Computed values

MnNi5 [Cmmm] by DFT (r2SCAN) -> crystal density 8.80 g/cm^3, E_compound − E_competing phases 7 meV/atom, cohesive energy per atom 4.54 eV atom⁻¹, density of states at the Fermi energy 0.63 per eV per atom
Ti2GeO6 [I41/amd] by DFT (r2SCAN) -> crystal density 4.38 g/cm^3, E_compound − E_competing phases 42 meV/atom, cohesive energy per atom 6.15 eV atom⁻¹
PdThS3 [Pnma] by r2SCAN+rVV10 -> crystal density 6.98 g/cm^3, E_compound − E_competing phases 26 meV/atom, cohesive energy per atom 5.54 eV atom⁻¹
SrSn3F12 [C2] by DFT (r2SCAN) -> crystal density 4.33 g/cm^3, E_compound − E_competing phases 21 meV/atom, cohesive energy per atom 4.33 eV atom⁻¹
AcNiC2 [Pmc21] by DFT (r2SCAN) -> crystal density 8.56 g/cm^3, E_compound − E_competing phases 4 meV/atom, cohesive energy per atom 6.09 eV atom⁻¹, density of states at the Fermi energy 0.48 per eV per atom
ZrIrAu [Cmcm] by DFT (r2SCAN) -> crystal density 14.90 g/cm^3, E_compound − E_competing phases 124 meV/atom, cohesive energy per atom 6.04 eV atom⁻¹, density of states at the Fermi energy 0.58 per eV per atom
W3B2C2 [P-6m2] by DFT (r2SCAN) -> crystal density 14.60 g/cm^3, E_compound − E_competing phases 158 meV/atom, cohesive energy per atom 7.47 eV atom⁻¹, density of states at the Fermi energy 0.28 per eV per atom
Ga3AlO6 [R-3] by DFT (r2SCAN) -> crystal density 5.90 g/cm^3, E_compound − E_competing phases 21 meV/atom, cohesive energy per atom 5.29 eV atom⁻¹
Ag2Al2O5 [C2/m] by DFT (r2SCAN) -> crystal density 5.60 g/cm^3, cohesive energy per atom 4.85 eV atom⁻¹
HfTe4 [P21/m] by r2SCAN+D4 -> crystal density 6.77 g/cm^3, E_compound − E_competing phases 28 meV/atom
Li6Ca3MgP2N8 [P1] by DFT (r2SCAN) -> crystal density 2.76 g/cm^3, E_compound − E_competing phases -3 meV/atom, cohesive energy per atom 4.16 eV atom⁻¹
LaSi (lanthanum monosilicide) [Cmcm] by DFT (r2SCAN) -> crystal density 5.37 g/cm^3, E_compound − E_competing phases -33 meV/atom, cohesive energy per atom 5.11 eV atom⁻¹, density of states at the Fermi energy 0.70 per eV per atom [expt.: LaSi (Pnma): density 5.43 g/cm³ (X-ray)]
La6Zn2O6Te2Se3 [I-4m2] by DFT (r2SCAN) -> crystal density 6.20 g/cm^3, E_compound − E_competing phases 4 meV/atom, cohesive energy per atom 5.74 eV atom⁻¹
Hf4AsN4Te [P-3m1] by DFT (r2SCAN) -> crystal density 10.27 g/cm^3, cohesive energy per atom 6.56 eV atom⁻¹, density of states at the Fermi energy 0.15 per eV per atom
KGdCu8Mg2Si4Te4Se12 [Pm] by DFT (r2SCAN) -> crystal density 5.10 g/cm^3, E_compound − E_competing phases 103 meV/atom, cohesive energy per atom 3.62 eV atom⁻¹
Ti7O13 [P-1] by r2SCAN+U -> crystal density 4.23 g/cm^3, E_compound − E_competing phases 3 meV/atom
LuNb3O6 [R-3] by DFT (r2SCAN) -> crystal density 6.33 g/cm^3, E_compound − E_competing phases 116 meV/atom, cohesive energy per atom 6.89 eV atom⁻¹
Mg14ZnSn [P-6m2] by DFT (r2SCAN) -> crystal density 2.49 g/cm^3, E_compound − E_competing phases 47 meV/atom, cohesive energy per atom 1.81 eV atom⁻¹, density of states at the Fermi energy 0.38 per eV per atom
Ca3Al2Ge3O12 garnet by DFT (PBEsol) -> crystal density 4.37 g/cm^3, E_compound − E_competing phases -46 meV/atom [expt.: density 4.37 g/cm³ (garnet, powder, buoyancy in n-octane)]
KNaBa2B12Se2 [C2221] by DFT (r2SCAN) -> crystal density 3.83 g/cm^3, E_compound − E_competing phases 29 meV/atom, cohesive energy per atom 5.39 eV atom⁻¹
Sc2WO6 [P2/c] by r2SCAN+U -> crystal density 6.26 g/cm^3, E_compound − E_competing phases 6 meV/atom
BiZnO3 [R3] by DFT (r2SCAN) -> crystal density 8.44 g/cm^3, E_compound − E_competing phases 116 meV/atom, cohesive energy per atom 3.65 eV atom⁻¹
OsTeS [P213] by r2SCAN+rVV10 -> crystal density 10.56 g/cm^3, E_compound − E_competing phases 84 meV/atom, cohesive energy per atom 4.98 eV atom⁻¹
alpha-zinc sulphate by DFT (r2SCAN) -> crystal density 3.91 g/cm^3, E_compound − E_competing phases -50 meV/atom, cohesive energy per atom 4.20 eV atom⁻¹ [expt.: density 3.8 g/cm³, cohesive energy 2389 kJ/mol (atomisation enthalpy at 298 K)]